Calculated properties

Q: What does GLLB-SC give for rock-salt PbS (at 1 GPa)?
A: The m_e* is 0.19 m_0.
Experimentally, PbS (Fm-3m) at ambient pressure has an electron mass of 0.1 m_e.

Task: estimate the SevenNet-l3i5 (machine-learned potential) result for Ca3ZnO4 (space group P4/mmm).
Answer: elastic tensor component C44 68.80 GPa, VRH Poisson's ratio 0.243, v_L (polycrystal) 7.130 km s⁻¹, aggregate shear-wave velocity V_S 4.154 km s⁻¹ and θ_D from the mean sound velocity 580.4 K